At the r2SCAN level, tetragonal IrPaPd2 in P4/mmm, #123 shows an absorption of a small sphere in water (400 to 700 nm) of 6.8 μm²/μm³ and an absorption of a small sphere in water (700 to 1350 nm) of 2.5 μm²/μm³.